DFT results

Task: estimate the DFT (PBEsol) result for FeNiTe2 in P-3m1 (-4.5% biaxial strain in the (10-10) plane).
Answer: mean density of states in a window of roughly ±0.2 eV centred on E_F 0.885 states/eV per atom, average electron speed at the Fermi level 3.207 10⁵ m/s, strain energy E_s 50.93 meV per atom and mean in-plane stress σ_∥ (positive = tensile) -11.13 GPa

Q: What does DFT (r2SCAN) give for W4MoC5 in Cm (-3% uniaxial strain along [010], other dimensions held)?
A: The mean density of states in a window of roughly ±0.2 eV centred on E_F is 0.142 states/eV per atom and the longitudinal stress in uniaxial tension (+) or compression (−) is -23.94 GPa.

Task: estimate the DFT (r2SCAN) result for Hf3CoPd2Ge3 in Amm2 ([010], [100] shear strain component = +1.5%).
Answer: mean density of states in a window of roughly ±0.2 eV centred on E_F 0.554 states/eV per atom

Q: What does DFT (r2SCAN) give for W5Mo2 in I4/mmm ((001) biaxial strain, ε = +2.4%)?
A: The mean density of states in a window of roughly ±0.2 eV centred on E_F is 0.480 states/eV per atom.

Q: What does DFT (LDA) give for TaNb2C3 in P-3m1?
A: The mean density of states in a window of roughly ±0.2 eV centred on E_F is 0.320 states/eV per atom.

Q: What does DFT (PBEsol) give for AgCu2Sn in Pmn21 ((001) biaxial strain, ε = -0.5%)?
A: The mean density of states in a window of roughly ±0.2 eV centred on E_F is 0.285 states/eV per atom and the mean in-plane stress σ_∥ (positive = tensile) is -0.771 GPa.

Task: estimate the DFT (r2SCAN) result for MgGePAs in R3m.
Answer: mean density of states in a window of roughly ±0.2 eV centred on E_F 0.286 states/eV per atom

Q: What does DFT (r2SCAN) give for ScNbSe2Te2 in P-6m2 (constrained to the YNbSe2Te2 lattice)?
A: The mean density of states in a window of roughly ±0.2 eV centred on E_F is 0.967 states/eV per atom.

Task: estimate the WC result for Zn3SiTe in Pmmm.
Answer: mean density of states in a window of roughly ±0.2 eV centred on E_F 0.280 states/eV per atom

Q: What does DFT (r2SCAN) give for GeIn2S2Te2 in Imm2?
A: The mean density of states in a window of roughly ±0.2 eV centred on E_F is 0.193 states/eV per atom.

Task: estimate the vdW-DF-C09 result for RuCoAl2 in P4/mmm.
Answer: mean density of states in a window of roughly ±0.2 eV centred on E_F 0.546 states/eV per atom and average electron speed at the Fermi level 3.994 10⁵ m/s

Task: estimate the revTPSS result for Ti5C2N3 in I4/mmm.
Answer: mean density of states in a window of roughly ±0.2 eV centred on E_F 0.347 states/eV per atom